Pt (Fm-3m), free-standing 2.94 nm thick (100) film, 15 atomic layers, 300 K, current along [011], by projection on atomic spheres / GGA-PBEsol / fraction of the ballistic conductance carried by surface states (more than 75% of their weight within 5 Å of the surface): 4 %